Within r2SCAN, a (310) slab of cubic Ta3SiN4 (Pm-3m) (terminated by Ta2N2 over TaSiN2) is found to have a work function Φ of 3.83 eV.
Within r2SCAN with HSE06 band edges, a P vacancy (V_{P}) in chalcopyrite BeSiP2 (in the growth limit that most favours this defect) is found to have an E_form at the VBM (q = +1) of 1.59 eV, an E_form at the VBM (q = 0) of 2.69 eV and an E_form at the VBM (q = -1) of 4.50 eV.
A (110) slab of orthorhombic SrMg2MnN4 (Pmn2_1) (terminated by Sr over N) was studied in r2SCAN, where its Mn magnetic moment (topmost sites, within atomic spheres) equals 0.83 μB.
Within r2SCAN+rVV10, a (130) slab of orthorhombic Cs2PdBi2 (Cmcm) (terminated by Cs over a half-occupied layer of Bi and Cs, from the bulk band edges) is found to have an E_vac − E_VBM of 2.74 eV.
Within r2SCAN with HSE06 band edges, Sb on Ge's site in stannite Cu2CdGeSe4 (I-42m) (in the growth that favours it most) is found to have a formation energy with the Fermi level at midgap of 0.93 eV.
A (100) slab of tetragonal Co8Ge (I4/mmm) (terminated by a half-occupied layer of Co2Ge over Co) was studied in r2SCAN, where its work function Φ equals 4.67 eV.
A (001) slab of orthorhombic ZrCuGe (Pnma) (terminated by Cu over Ge) was studied in r2SCAN, where its surface formation energy equals 1.82 J m-2.
Within r2SCAN, a (110) slab of cubic LaCr2Al20 (Fd-3m) (terminated by 5 Al over 2 Al) is found to have a work function Φ of 4.23 eV.
Within r2SCAN with HSE06 band edges, Mo on As's site in As2O5 (P212121) (site 4a at 0.12 0.65 0.9) is found to have a no. of unpaired electrons for defect charge +1 of 0.00 and a no. of unpaired electrons for defect charge 0 of 1.
A (01-12) slab of rhombohedral ZrTi2C2 (R-3m) (terminated by Ti over C) was studied in r2SCAN, where its displacement of surface titanium atoms away from the middle of the slab equals -0.39 Å.
Within r2SCAN+rVV10, a neutral Sb vacancy (V_{Sb}) in monoclinic BiSb7Te12 (C2/m) (4i, frac. coords. 0.39 0 0.19, μ_Sb at the Sb-rich limit) is found to have an unrelaxed E_form of 1.18 eV.
Within HSE06, Sr on Ag's site in Ag2ZnSnS4 (I-42m) is found to have a transition level ε(+/0) measured from the VBM of 1.32 eV and a transition level ε(+/0) measured down from the CBM of 0.02 eV.